Computed values

hybrid DFT (HSE06) predicts that cubic antiperovskite Ba3SbN (Pm-3m) has a calculated minimum direct band gap of 0.49 eV.
hybrid DFT (HSE06) predicts that TlCuRe2O8 (P-3m1) has a calculated energy band gap of 2.5 eV.
hybrid DFT (HSE06) gives TlCoMn3O8 (R3m) a calculated minimum direct band gap of 2.96 eV.
hybrid DFT (HSE06) gives CsKCuSb (Cmcm) a calculated energy band gap of 1.2 eV.
DFT (r2SCAN) gives NiMnO2(OH)2 (P2_1/c) a largest atomic magnetic moment of 2.50 Bohr magnetons, a magnetic polarization J of 0.19 T and an E(lowest non-FM order) − E(FM) of -28 meV per magnetic atom.
DFT (r2SCAN) gives PuNi4Cd (F-43m) a net magnetization of 0.1 μB/atom.
DFT (r2SCAN) gives Ca2YRuO6 (P1) a largest atomic magnetic moment of 1.58 Bohr magnetons, a magnetic polarization J of 0.00 T and an E(lowest non-FM order) − E(FM) of -19 meV per magnetic atom.
a study of an altermagnet's splitting in HSE06 (with r2SCAN's k-mesh correction) gives wurtzite-derived manganese germanium nitride (remark: from a coarse k-mesh) an average altermagnetic splitting ⟨ΔE⟩ from HSE06 of 0.021 eV.
hybrid DFT (HSE06) predicts that Ca7Si2Sb2 (R-3m) has a calculated energy band gap of 1.2 eV.
r2SCAN+rVV10 gives Rb3YBr6 (P2_1/c) a density of 3.62 g cm⁻³, an energy above the convex hull of competing phases of 20 meV atom⁻¹ and an atomisation energy per atom of 3.66 eV/atom.
PBEsol+DMFT at 600 K gives MnCrF5 (C2/c) a smaller of the magnetic-ion shares of the valence and conduction band edge states in DMFT, taken as 0 when no gap exists or a wide band sets it of 87 % and an average long-lived magnetic moment of the Mn atoms from DMFT of 4.9 Bohr magnetons.
DFT (r2SCAN) gives NaCoPt2O6 (R3) a density of 7.13 g cm⁻³, an energy above the convex hull of competing phases of 15 meV atom⁻¹ and an atomisation energy per atom of 4.44 eV/atom.
PBEsol+DMFT at 600 K, paramagnetic gives Sr3Fe4O7 (Cmmm) (double counting: following, kelvin: 600) a paramagnetic DFT+DMFT gap of 1.7 eV, a maximum persistent local moment μ_loc (one Cartesian component, paramagnetic DMFT) of 3.8 Bohr magnetons and a largest DMFT instantaneous local moment m_inst along the spin quantisation axis of 3.85 Bohr magnetons.
r2SCAN, with faces that a learned potential relaxed and DFT didn't predicts that Ruddlesden-Popper Sr3Mo2O7 (I4/mmm) has a formation energy of a 5 nm nanoparticle from MLIP-relaxed slabs (no DFT relaxation) of -2.558 eV/atom.
r2SCAN+U predicts that Ra3BaCo4O12 (Pmm2) (remark: the crystal is unstable) has an energy required to liberate one O2 molecule of 2.51 eV per molecule.
r2SCAN+U+rVV10 predicts that Fe2VO4 (Imma) has a calculated minimum direct band gap of 1.07 eV.
DFT (r2SCAN) gives MoB3 (molybdenum triboride) (R-3m) a calculated energy band gap of 0.0 eV.
r2SCAN+rVV10 gives Rb2Ti2O5 (rubidium dititanate) (C2/m) a G of 35.2 GPa and a Young's modulus (Y) of 90.5 GPa.
DFT (r2SCAN) gives MnFeBeSi (F-43m) (no spin) a formation energy of 0.0 eV/atom.
DFT (r2SCAN) gives NbO-type molybdenum mononitride a density of 7.98 g cm⁻³, an atomisation energy per atom of 5.65 eV/atom and an electronic density of states at the Fermi level N(EF) of 0.38 per eV per atom. As measured, MoN (hexagonal) has a density of 9.18 g/cm³ (theoretical (full) density).
DFT-PBEsol predicts that NiRh2Ir (I-4m2) has a largest atomic magnetic moment of 0.26 Bohr magnetons, a magnetic polarization J of 0.10 T and an absolute DOS spin polarization at EF of 2 %.
DFT (r2SCAN) predicts that rock-salt ScBi (Fm-3m) has a net magnetization of 0.0 μB/atom.
DFT-PBE predicts that ZrAuIn (F-43m) has a density of 9.71 g cm⁻³, an energy above the convex hull of competing phases of -26 meV atom⁻¹ and an atomisation energy per atom of 4.34 eV/atom.
r2SCAN+rVV10 gives ordered Cs0.2Rb0.8F (R-3m) a formation energy of -2.9 eV/atom.
r2SCAN+D4 gives AgSO4 (P-1) a formation energy of -0.9 eV/atom.
r2SCAN+U predicts that AgNi(SO4)2 (P-1) has a largest atomic magnetic moment of 1.72 Bohr magnetons and a magnetic polarization J of 0.08 T.
rev-vdW-DF2 predicts that GeNCl (Pmn2_1) has a calculated energy band gap of 2.2 eV.
r2SCAN+rVV10 predicts that rhombohedral silver bismuth selenide has a reaction energy for loss of selenium as a solid of 0.42 eV/atom and a mass fraction released as Se in the first step of 8.3 %.
DFT (r2SCAN) predicts that TiRhGa (P6_3/mmc) has a formation energy of -0.8 eV/atom.
DFT (r2SCAN) gives Li3Cr3Te4I4 (R3m) an energy above the convex hull of competing phases of 130 meV atom⁻¹.
HSE06 with spin-orbit coupling gives PbAl2Te4 (Cccm) a HSE06 direct–fundamental gap difference including SOC of 0.09 eV and an Eg(HSE06) − Eg(HSE06+SOC) of 0.62 eV.
DFT (r2SCAN) predicts that CsKNiAs2 (Pmma) has a density of 4.06 g cm⁻³, an energy above the convex hull of competing phases of 33 meV atom⁻¹ and an atomisation energy per atom of 2.91 eV/atom.